Simulation summary

1. Ni growth on Ni(111) by thermal ALD with alternating pulses of Ni(acac)2 and Si2H6, doses: 10 Pa for 2 s then 100 Pa for 10 s, with 5 s purges, acac: acetylacetonate: a mean-field microkinetic model on RPBE//rev-vdW-DF2 (worse than guessing on published processes) (remark: this model missed its lab check; the model has no sink for the precursor's carbon, so any that stays limits growth; no growth of Ni, with solid NiSi favoured; that may be false, as this functional puts deposition too far uphill) net per-cycle Ni growth at 300 °C 0.00 atoms/nm², net per-cycle Ni growth at 400 °C 0.00 atoms/nm²
2. thermal ALD, film: NiSi, starting surface: NiSi(111), mixed Ni/Si termination, pulse sequence: NiCl2, SiH3Cl, doses: 10 Pa for 2 s then 100 Pa for 10 s, with 5 s purges: a mean-field microkinetic model on optB88-vdW//rev-vdW-DF2 (worse than guessing on published processes) (remark: this model missed its lab check; growth may be false or begin too cold, as the functionals may put it too far downhill; growth from the precursor alone may be false; some by-products' volatility is assumed; self-limited growth; the amount may depend on the film's assumed reach) net per-cycle Ni growth at 300 °C 16 atoms/nm², net per-cycle Si growth at 300 °C 16 atoms/nm²